DFT results

[DFT (LDA)] GaAlCl4 (space group P21/c), S substituting for Cl (site 2 of 4), 1 in 16: total spin moment ms of the cell = 1 μB, highest spin magnetic moment among all atomic sites = 0.317 μB